First-principles data

Calculations on B₂ClH₅ (P2₁) with r2SCAN+rVV10 yield a ΔH_f of -0.2 eV/atom.
With G0W0 with the Wannier-Mott model (from r2SCAN), we obtain for F₅Lu₃SSe (R3m) (remark: with the Wannier-Mott model standing in for that equation) a computed G0W0+BSE optical gap of 4.15 eV.